First-principles data

[r2SCAN] zirconium carbide (Zr3C2) (R-3m, No. 166): formation enthalpy = -0.85 eV per atom
[r2SCAN] tantalum aluminum boride (Ta3Al3B) (Fd-3m, No. 227): partial DOS of Ta 5d states at E_F per eV and Ta atom = 0.46, partial DOS of Al 3p states at E_F per eV and Al atom = 0.11, partial DOS of B 2p states at E_F per eV and B atom = 0.11
[r2SCAN] scandium platinum gallium germanide (Sc3PtGa3Ge2) (P-62m, No. 189) (remark: metallic, and in good metals electrons carry most of the heat): Pugh's ductility index (B/G) = 2.40, longitudinal wave velocity = 4.77 km/s, shear sound velocity = 2.47 km/s, mean acoustic wave velocity = 2.76 km/s, Debye characteristic temperature = 317 K, lower limit of lattice thermal conductivity = 0.80 W/m·K
[r2SCAN+rVV10 shifted to the HSE06 gap] ZnSeO3 (C2/m): direct absorption onset at α = 1 μm⁻¹ = 4.82 eV, theoretical absorption onset energy minus bandgap = 0.34 eV, direct absorption onset at α = 10 μm⁻¹ = 5.30 eV, direct-transition absorption coefficient α(589 nm) = 0.00 per μm, ideal solar cell efficiency η (thickness L = 0.5 μm, direct absorption) = 0.0 %
[r2SCAN+U] Ba2MnF6 (P-3m1): m_n* parallel to the (001) plane = 0.52 m0, electron effective mass along [001] = 0.62 m0
[r2SCAN] As4O9Y2 (P-1, No. 2): Y 4d orbital occupancy per atom = 1.1, band center ε_4d − E_VBM of occupied Y states = -3.50 eV, As 4s orbital occupancy per atom = 1.3, band center ε_4s − E_VBM of occupied As states = -6.98 eV, As 4p orbital occupancy per atom = 1.8, band center ε_4p − E_VBM of occupied As states = -3.87 eV
[r2SCAN] copper vanadium selenide (CuV2Se4) (Pm, No. 6): partial DOS of Cu 3d states at E_F per eV and Cu atom = 0.26, partial DOS of V 3d states at E_F per eV and V atom = 0.96, partial DOS of Se 4p states at E_F per eV and Se atom = 0.22
[r2SCAN+U] iron niobium molybdenum oxide (FeNbMoO6) (P4_2nm, No. 102): electron effective mass = 3.30 m0
[r2SCAN] thallium ruthenium osmium oxide (TlRuOsO6) (Ima2, No. 46): d_NN(Os–O) = 1.84 angstrom, d_NN(Ru–O) = 1.88 angstrom, d_NN(Tl–O) = 2.79 angstrom
[r2SCAN] calcium lanthanum platinum arsenide (CaLaPt2As2) (P-3m1, No. 164): R(450 nm) = 32 %, R(550 nm) = 35 %, R(633 nm) = 44 %, R(650 nm) = 46 %
[r2SCAN] AgC2N5 (P2_1/c, No. 14): bandgap (r2SCAN, SOC not included) = 3.08 eV
[r2SCAN] NaAm3Ti2Sb2O14 (C2/m): valence-band hole effective mass at an angle of 17° to c = 4.2 m0, effective mass of holes in the b direction = 4.3 m0, effective mass of holes at 17° to the bc-plane normal = 7.6 m0
[r2SCAN] Sc4Ga5Si2 (P2/m): CIE 1976 lightness = 78, CIELAB a* (+ red, − green) = 1, b* (CIELAB color) = -1, C* = 2
[r2SCAN] yttrium scandium tin carbide (Y3ScSn2C) (Immm, No. 71), Mössbauer hyperfine parameters of 119Sn: isomer shift at Sn nuclei (CaSnO3 or SnO2 standard) = 1.75 mm/s, quadrupolar splitting for Sn = -0.43 mm/s, electric field gradient (EFG) V_zz at tin nuclei = 4.93 ×10²¹ V/m², EFG asymmetry parameter η at the Sn site = 0.60
[r2SCAN+rVV10] rubidium chromium phosphide (Rb6CrP4) (P6_3mc, No. 186): Rb 4p orbital occupancy per atom = 6.0, band center ε_4p − E_VBM of occupied Rb states = -12.20 eV, Cr 3d orbital occupancy per atom = 5.1, band center ε_3d − E_VBM of occupied Cr states = -2.23 eV, P 3p orbital occupancy per atom = 4.3, band center ε_3p − E_VBM of occupied P states = -1.55 eV
[r2SCAN] LaYZnIn (F-43m): intraband plasma frequency = 3.22 eV, Fermi velocity v_F (rms) = 3.67 ×10⁵ m/s, electrical resistivity times electron MFP = 19.8 ×10⁻¹⁶ Ω m²
[r2SCAN] Cu3WSe4 (P-43m): electric field gradient (EFG) V_zz at copper nuclei = -2.09 ×10²¹ V/m², EFG asymmetry parameter η at the Cu site = 0.00, Cu NQCC (absolute value) = 11.1 MHz, highest zero-field quadrupole resonance frequency of the Cu nuclei = 5.57 MHz, electric field gradient (EFG) V_zz at tungsten nuclei = 0.00 ×10²¹ V/m², electric field gradient (EFG) V_zz at selenium nuclei = -0.55 ×10²¹ V/m²
[r2SCAN+rVV10] C18H16FNO (P2_1, No. 4): C 2p orbital occupancy per atom = 2.8, band center ε_2p − E_VBM of occupied C states = -4.69 eV, H 1s orbital occupancy per atom = 0.7, band center ε_1s − E_VBM of occupied H states = -5.50 eV, O 2p orbital occupancy per atom = 4.3, band center ε_2p − E_VBM of occupied O states = -3.78 eV
[r2SCAN] copper zinc indium sulfide (Cu2ZnInS4) (I-42m, No. 121): Cu 3d orbital occupancy per atom = 9.6, occupied Cu 3d band centre relative to E_F = -1.94 eV, Zn 3d orbital occupancy per atom = 10, occupied Zn 3d band centre relative to E_F = -6.78 eV, In 5s orbital occupancy per atom = 1.0, occupied In 5s band centre relative to E_F = -6.95 eV
[r2SCAN+U] Cr3CuO16P4 (Pm, No. 6): formation enthalpy = -2.25 eV per atom
[r2SCAN] intermetallic Pd4Cu5Al (P-1, No. 2): ρλ along the worst axis = 14.8 ×10⁻¹⁶ Ω m²
[HSE06] strontium bismuth phosphide (Sr3BiP) (Pm-3m, No. 221): theoretical energy gap = 0.39 eV
[r2SCAN] FeNi14As (P4/mmm): saturation magnetic polarisation J_s = 0.82 T, electron spin polarisation at ε_F = -71 %
[r2SCAN+rVV10] C26H38N4NiO4 (P-1): C 2p orbital occupancy per atom = 2.8, band center ε_2p − E_VBM of occupied C states = -6.16 eV, O 2p orbital occupancy per atom = 4.5, band center ε_2p − E_VBM of occupied O states = -4.89 eV